r2SCAN meta-GGA gives hexagonal Laves phase YbOs<sub>2</sub> a shear elastic modulus of 53 GPa and an elastic modulus of 148 GPa. DFT (PBE) gives Sc<sub>3</sub>CoC<sub>4</sub> (Immm) a shear elastic modulus of 122.4 GPa and an elastic modulus of 299 GPa.